LDA predicts that a neutral Y vacancy (site 2 of 2) in Y6GaTe5 [C2/m] (36-atom cell) has a D(E) averaged from about 0.4 eV below to about 0.4 eV above E_F of 0.399 states/eV per atom.
LDA predicts that CaIn4Pd [P2_1/m, monoclinic] has a D(E) averaged from about 0.4 eV below to about 0.4 eV above E_F of 0.369 states/eV per atom.